- NdNi₂Ge₂ (space group I4/mmm): r2SCAN avg. Bader vol. (Nd) 19.0 Å³, avg. Bader vol. (Ni) 13.9 Å³, avg. Bader vol. (Ge) 18.2 Å³
- LaSi3 (space group Cmcm): r2SCAN avg. Bader vol. (La) 22.1 Å³, avg. Bader vol. (Si) 21.3 Å³
- LaMgPdSi₂ (space group I4̄m2): r2SCAN avg. Bader vol. (La) 21.8 Å³, avg. Bader vol. (Mg) 5.8 Å³, avg. Bader vol. (Pd) 23.1 Å³, avg. Bader vol. (Si) 22.9 Å³
- Ca5P4 (space group Cmce): r2SCAN avg. Bader vol. (Ca) 14.3 Å³, avg. Bader vol. (P) 34.8 Å³
- InVBr4 (space group C2/m): r2SCAN+U+rVV10 avg. Bader vol. (In) 21.6 Å³, avg. Bader vol. (V) 12.1 Å³, avg. Bader vol. (Br) 34.3 Å³
- Pa8TiS17 (space group C2/m): r2SCAN avg. Bader vol. (Pa) 19.3 Å³, avg. Bader vol. (Ti) 9.5 Å³, avg. Bader vol. (S) 24.7 Å³
- LaPdCu2 (space group Cmcm): r2SCAN avg. Bader vol. (La) 20.8 Å³, avg. Bader vol. (Pd) 20.9 Å³, avg. Bader vol. (Cu) 16.1 Å³
- La2Pt3Ga4Sn (space group P-4m2): r2SCAN avg. Bader vol. (La) 21.8 Å³, avg. Bader vol. (Pt) 25.5 Å³, avg. Bader vol. (Ga) 15.2 Å³, avg. Bader vol. (Sn) 22.6 Å³
- C₂₀H₂₄N₂O₁₀ (space group P1̄): r2SCAN+rVV10 avg. Bader vol. (C) 8.6 Å³, avg. Bader vol. (H) 4.0 Å³, avg. Bader vol. (O) 17.1 Å³, avg. Bader vol. (N) 10.4 Å³
- Ta2AlC MAX phase (space group P63/mmc): r2SCAN avg. Bader vol. (Ta) 15.0 Å³, avg. Bader vol. (Al) 16.2 Å³, avg. Bader vol. (C) 10.8 Å³
- Nb₂Co₂Zn (space group P4/mbm): r2SCAN avg. Bader vol. (Nb) 14.0 Å³, avg. Bader vol. (Co) 14.2 Å³, avg. Bader vol. (Zn) 14.9 Å³
- Tl₃BiS₃ (space group P2₁/m): r2SCAN+rVV10 avg. Bader vol. (Tl) 33.0 Å³, avg. Bader vol. (Bi) 21.6 Å³, avg. Bader vol. (S) 26.8 Å³
- HfTi2C (space group R-3m): r2SCAN avg. Bader vol. (Hf) 25.8 Å³, avg. Bader vol. (Ti) 11.2 Å³, avg. Bader vol. (C) 13.3 Å³
- SrBi₂Cu₂O₄Te₂ (space group I4/mmm): r2SCAN+rVV10 avg. Bader vol. (Sr) 15.7 Å³, avg. Bader vol. (Bi) 22.6 Å³, avg. Bader vol. (Cu) 13.9 Å³, avg. Bader vol. (O) 14.7 Å³, avg. Bader vol. (Te) 33.8 Å³
- AcSbS₃ (space group P2₁/m): r2SCAN+rVV10 avg. Bader vol. (Ac) 24.6 Å³, avg. Bader vol. (Sb) 21.8 Å³, avg. Bader vol. (S) 27.6 Å³
- KGaGeTe₃ (space group Cmcm): r2SCAN+rVV10 avg. Bader vol. (K) 22.5 Å³, avg. Bader vol. (Ga) 17.1 Å³, avg. Bader vol. (Ge) 19.4 Å³, avg. Bader vol. (Te) 42.6 Å³